ordered Mg0.25Cd0.75Te(0 0 1) (I-42m) (terminated by half a layer of Cd over 2 Te) was studied in r2SCAN+rVV10, where its calculated gap at face equals 1.64 eV.
The (Hf_Ge + V_Ge) complex in alpha-quartz germania was studied in r²SCAN (remark: v_Ge can rearrange into a lower defect), where its binding energy (positive if they attract) (Hf_Ge(0) + v_Ge(0) → Hf_Ge–v_Ge(0)) equals 2.01 eV and its binding energy (positive if they attract) (Hf_Ge(0) + v_Ge(-1) → Hf_Ge–v_Ge(-1)) equals 2.67 eV.
The Li_Hg defect in Hg2P2O7·2H2O (P-1) (lattice site 2i, frac. coords [0.19, 0.23, 0.02]) was studied in r2SCAN with HSE06 band edges (remark: further charges may be stable), where its unpaired electrons (charge 0) equals 1 and its unpaired electrons (charge -1) equals 0.00.
Within r2SCAN+rVV10 with HSE06 band edges, the V_Mg defect in magnesium thioaluminate (R-3m) (growth conditions giving the lowest defect formation energy) (remark: further charges may be stable) is found to have a formation energy with Fermi level in mid gap of 1.89 eV.
Within r²SCAN, ordered Cd0.5Zn0.5GeP2(1 1 0) (I-4) (terminated by P over ZnGe, from the bulk band edges) is found to have an ionization potential of 5.52 eV.
S on Cl's site in ICl3 (P21/c) (site 4e at 0.29 0.08 0.32) was studied in r2SCAN+rVV10 with HSE06 band edges, where its zero phonon line (electron capture at charge 0) equals 1.24 eV, its relaxation energy (electron capture at charge 0) equals 0.76 eV, its mean phonon energy (electron capture at charge 0) equals 26 meV, its lower bound on the Huang Rhys factor (electron capture at charge 0) equals 29.5 and its classical barrier to nonradiative capture (electron capture at charge 0) equals 0.08 eV.
The F_O defect in C-type scandia (growth conditions giving the lowest defect formation energy) was studied in r2SCAN with HSE06 band edges, where its formation energy with Fermi level at valence band top (charge +1) equals -4.42 eV and its formation energy with Fermi level at valence band top (charge -1) equals 6.17 eV.
BaCrP2O7(0 0 1) (P-1) (terminated by BaO over PO2, from the bulk band edges) was studied in HSE, where its electron affinity equals 0.37 eV.